Calculations on a C atom (bonded to 3 H and N; one of 8 alike) of intact adsorbed Zr(NMe2)4 on bare Ir(111) surface (coverage = 0.98/nm2) with RPBE ΔSCF on r²SCAN+rVV10 geometries (remark: not checked against measurements) yield a C 1s binding energy plus the adsorbate-free surface's work function, minus the 1s binding energy of C bonded to 3 H and N in gas-phase Zr(NMe2)4 of -0.90 eV.
With HSE06 ΔSCF on r²SCAN+rVV10 geometries, we obtain for a C atom (in C9H24N3Zr; bonded to 3 H and N; C-N 1.45 Å) of reacted Zr(NEtMe)4 (split into C9H24N3Zr (on O and Si) and C3H8N (on Si)) on dried amorphous SiO2, with strained, exposed Si and 1.4 free OH per nm² (coverage 0.69 per nm²) (remark: not checked against measurements; one small patch, and a learned potential made the glass; the surface is metastable, as it has a lower form; other products may be lower) a C 1s core-level shift (CLS) referenced to C bonded to 3 H and N in a free Zr(NMeEt)4 molecule of -0.65 eV.
Calculations on a C atom (bonded to O and Mo, and to 2 Ru and Al of the surface; one of 2 alike) of intact adsorbed Mo(CO)6 on bare, unpassivated (110) RuAl (coverage = 1.00/nm2) with r²SCAN ΔSCF on r²SCAN+rVV10 geometries (remark: not checked against measurements; at best metastable, as a reacted form is lower) yield a C 1s core-level shift (work function of the adsorbate-free surface added) with respect to C bound to O and Mo in gaseous molybdenum hexacarbonyl of -3.44 eV, an initial-state part of the C 1s shift (relative to C bonded to O and Mo in gaseous hexacarbonylmolybdenum, after adding the adsorbate-free surface's work function) of -0.31 eV and a final-state (screening) part of the C 1s shift (relative to C bonded to O and Mo in gaseous hexacarbonylmolybdenum, after adding the adsorbate-free surface's work function) of -3.13 eV.
Calculations on a C atom (bonded to 2 H, N and C; one of 4 alike) of intact adsorbed Hf(NEtMe)4 on hydroxylated monoclinic HfO2(-111) surface (2.3 terminal OH/nm², 2.3 bridging OH/nm²) (coverage = 0.76/nm2) with PBEsol ΔSCF on r²SCAN+rVV10 geometries (remark: not checked against measurements) yield a ΔBE(C 1s) vs. gas-phase TEMAHf (reference C bonded to 2 H, N and C) of -0.58 eV.
Calculations on a C atom (bonded to 2 H and O, and to Si of the surface) of intact adsorbed HCHO on clean (100) surface of silicon with p(2×2) ordering of buckled dimers (coverage = 0.85/nm2) with r²SCAN ΔSCF on r²SCAN+rVV10 geometries (remark: not checked against measurements) yield a C 1s binding energy shift relative to C bonded to 2 H and O in gas-phase HCHO of -4.47 eV, an initial-state part of the C 1s shift (relative to C bonded to 2 H and O in gaseous HCHO) of -0.88 eV and a final-state (screening) part of the C 1s shift (relative to C bonded to 2 H and O in gaseous HCHO) of -3.59 eV.
With r²SCAN ΔSCF on r²SCAN+rVV10 geometries, we obtain for a C atom (bonded to 3 H and Si; C-Si 1.89 Å; one of 2 alike) of intact adsorbed SiMe3(NHSiMe3) on O-precovered Ru(0001) (0.25 ML, hcp sites, 2×2) (coverage = 0.99/nm2) (remark: not checked against measurements) a core-level C 1s binding-energy shift (relative to C bonded to 3 H and Si in gaseous SiMe3(NHSiMe3), after adding the adsorbate-free surface's work function) of -0.92 eV, an initial-state part of the C 1s shift (relative to C bonded to 3 H and Si in gaseous SiMe3(NHSiMe3), after adding the adsorbate-free surface's work function) of 1.54 eV and a final-state (screening) part of the C 1s shift (relative to C bonded to 3 H and Si in gaseous SiMe3(NHSiMe3), after adding the adsorbate-free surface's work function) of -2.46 eV.
With PBEsol ΔSCF on r²SCAN+rVV10 geometries, we obtain for a C atom (bonded to 2 C and N) of intact adsorbed aniline on bare Cu(111) surface (coverage = 1.14/nm2) (remark: not checked against measurements) a core-level C 1s binding-energy shift (relative to C bonded to N and 2 C in gaseous aniline, after adding the adsorbate-free surface's work function) of -0.72 eV.
With r²SCAN ΔSCF on r²SCAN+rVV10 geometries, we obtain for a C atom (in C7H7O; bonded to H and 2 C; one of 5 alike) of reacted benzaldehyde (turned into C7H7O (with H from the slab, on Si)) on Si0.5Ge0.5(100)-2×1 with 1 ML of H (one on every dimer atom) (coverage = 0.82/nm2) (remark: not checked against measurements; one random arrangement of the alloy; other products may be lower) a core-level C 1s binding-energy shift (relative to C bonded to H and 2 C in gaseous benzaldehyde, 1.38 and 1.39 Å from its heavy neighbours) of -1.52 eV, an initial-state part of the C 1s shift (relative to C bonded to H and 2 C in gaseous benzaldehyde, 1.38 and 1.39 Å from its heavy neighbours) of -0.23 eV and a final-state (screening) part of the C 1s shift (relative to C bonded to H and 2 C in gaseous benzaldehyde, 1.38 and 1.39 Å from its heavy neighbours) of -1.29 eV.
With HSE06 ΔSCF on r²SCAN+rVV10 geometries, we obtain for a C atom (bonded to H and 2 C) of intact adsorbed thiophene on clean α-Al2O3(0001) (coverage = 0.73/nm2) (remark: not checked against measurements) a core-level C 1s binding-energy shift (relative to C bonded to H and 2 C in gaseous thiophene) of 0.11 eV.
Calculations on a C atom (bonded to O, and to 2 Mo of the surface) of intact adsorbed CO on Mo(110), with half a layer of O in threefold hollows (2×1) (coverage 0.89 per nm²) with PBEsol ΔSCF on r²SCAN+rVV10 geometries (remark: not checked against measurements) yield a C 1s binding energy shift relative to C bonded to O in gas-phase CO (work function of the adsorbate-free surface added) of -5.89 eV.
Calculations on a C atom (bonded to 2 H, N and C; one of 2 alike) of intact adsorbed SiH3(NEt2) on clean Si-Co-Si trilayer-terminated CoSi2(111) (coverage = 0.91/nm2) with RPBE ΔSCF on r²SCAN+rVV10 geometries (remark: not checked against measurements; at best metastable, as a reacted form is lower) yield a core-level C 1s binding-energy shift (relative to C bonded to 2 H, N and C in gaseous SiH3(NEt2), after adding the adsorbate-free surface's work function) of -0.56 eV.
With RPBE ΔSCF on r²SCAN+rVV10 geometries, we obtain for a C atom (in C6H16N, which has no bond to the surface; bonded to 2 H, N and C; one of 3 alike) of reacted NEt3 (turned into C6H16N (with H from the slab, with no bond to the surface)) on TiN(111), with a full layer of O in the places of the next N, and H on one O in three (coverage 1.08 per nm²) (remark: not checked against measurements; an idealized termination; other products may be lower; the hole is probably overscreened in this small cell; a charge-transfer final state, so the main line may lie higher) a core-level C 1s binding-energy shift (relative to C bonded to 2 H, N and C in gaseous NEt3, after adding the adsorbate-free surface's work function) of 0.07 eV.
With r²SCAN ΔSCF on r²SCAN+rVV10 geometries, we obtain for a C atom (in C3H9Si; bonded to 3 H and Si; one of 3 alike) of the adsorbed product of the step N-H* + SiMe3Cl → N-SiMe3* + HCl on β-Si3N4(0001) with 6.0 NH2 and 6.0 NH per nm² (coverage 0.67 per nm²) (remark: not checked against measurements; the product may have lower forms) a ΔEB(C 1s) relative to C bound to one Si and 3 H in gaseous (CH3)3SiCl of -1.71 eV, an initial-state part of the C 1s shift (relative to C bonded to 3 H and Si in gaseous SiMe3Cl) of -0.76 eV and a final-state (screening) part of the C 1s shift (relative to C bonded to 3 H and Si in gaseous SiMe3Cl) of -0.95 eV.